DFT results

compound; system; method; remark; result
elementary step *Ti(NH2)Br2 → *Ti(HBr)(NH)Br on the N/Ti-terminated (100) surface of TiN; -; rev-vdW-DF2; "this method missed its lab check; probably too high; only an estimate, as no saddle converged"; reaction barrier measured from the adsorbed reactant 2.89 eV
AlH2I* → AlHI* + H* on Al/Ni-terminated NiAl(110); -; rev-vdW-DF2; this method missed its lab check; "reaction barrier measured from the adsorbed reactant 0.03 eV; transition-state level on the energy profile, with the gas-phase reactant as zero -2.06 eV"
dissociation of adsorbed CH3C(CH3)N into CH3C(CH2)N* and H* on Al-terminated θ-CuAl2(001); -; r²SCAN+rVV10//rev-vdW-DF2; the same calculation in rev-vdW-DF2 missed its lab check; reaction barrier measured from the adsorbed reactant 1.07 eV
bond scission of adsorbed BN(CH3)2 that gives N(CH3)2* and B* on molybdenum (111); -; rev-vdW-DF2; this method missed its lab check; reaction barrier measured from the adsorbed reactant 1.10 eV
bond scission of adsorbed C2H4 that gives CH2CH* and H* on iridium (111); -; RPBE//rev-vdW-DF2; -; "reaction barrier measured from the adsorbed reactant 0.39 eV; transition-state level on the energy profile, with the gas-phase reactant as zero -0.21 eV"
reaction Ru(CH3C(CH)CHC(CH2)CH3)(dmpd)* → Ru(dmpd)* + CH3C(CH)CHC(CH2)CH3* on Ru(0001); dmpd: 2,4-dimethylpentadienyl; r²SCAN+rVV10//rev-vdW-DF2; the same calculation in rev-vdW-DF2 missed its lab check; reaction barrier measured from the adsorbed reactant 0.46 eV
elementary step MoOCl3* + * → MoOCl2* + Cl* on tetragonal MoSi2(112) with Si termination; -; optB88-vdW//rev-vdW-DF2; "the same calculation in rev-vdW-DF2 missed its lab check; it probably has a faster way to split"; "reaction barrier measured from the adsorbed reactant 0.01 eV; transition-state level on the energy profile, with the gas-phase reactant as zero -3.07 eV"
SiBrN(CH3)2* → N(CH3)2* + SiBr* on Si-terminated NbSi2(10-12); -; r²SCAN+rVV10//rev-vdW-DF2; the same calculation in rev-vdW-DF2 missed its lab check; reaction barrier measured from the adsorbed reactant 0.41 eV
surface reaction Ta(NH3)I* → TaI* + NH3* on the N termination of ε-phase TaN(10-11); -; r²SCAN+rVV10//rev-vdW-DF2; the same calculation in rev-vdW-DF2 missed its lab check; reaction barrier measured from the adsorbed reactant 0.66 eV
IrH(PF3)3* → Ir(PF3)3* + H* on Al/Ir-terminated IrAl(110); -; rev-vdW-DF2; this method missed its lab check; reaction barrier measured from the adsorbed reactant 0.04 eV
step c-[CH2CH2CH2CHCHCH](ad) → chd(ad) + H(ad) on the (111) facet of Rh; chd: 1,3-cyclohexadiene; r²SCAN+rVV10//rev-vdW-DF2; "the same calculation in rev-vdW-DF2 missed its lab check; the slab's lower magnetic state isn't used"; reaction barrier measured from the adsorbed reactant 0.49 eV
cleavage of AlH(CH3)I* into AlHI* and CH3* on γ-TiAl(110) terminated by Al; -; RPBE//rev-vdW-DF2; -; "reaction barrier measured from the adsorbed reactant 0.40 eV; transition-state level on the energy profile, with the gas-phase reactant as zero -0.84 eV"
the reaction SiCl2N(C(CH3)(NCH(CH3)2))(CH(CH3)2)* → SiClN(C(CH3)(NCH(CH3)2))(CH(CH3)2)* + Cl* on Si-terminated CoSi2(111); -; rev-vdW-DF2; this method missed its lab check; reaction barrier measured from the adsorbed reactant 0.50 eV
HCN_ads → CH_ads + N_ads on silicon-terminated Mo3Si(110); -; rev-vdW-DF2; this method missed its lab check; "reaction barrier measured from the adsorbed reactant 0.89 eV; transition-state level on the energy profile, with the gas-phase reactant as zero -0.66 eV"
CH3C(CH)O* → CH3CCH* + O* on Ni/Si-terminated NiSi(111); -; rev-vdW-DF2; this method missed its lab check; reaction barrier measured from the adsorbed reactant 1.05 eV
reaction ScI* → Sc* + I* on Al/Sc-terminated Al3Sc(111) precovered with 13.8 Al per nm²; supercell area of 1.16 nm²; optB88-vdW//rev-vdW-DF2; "the same calculation in rev-vdW-DF2 missed its lab check on clean surfaces' barriers; the saddle has no imaginary mode on a rigid slab"; "reaction barrier measured from the adsorbed reactant 1.17 eV; E_TS − E(separately adsorbed products) 0.07 eV"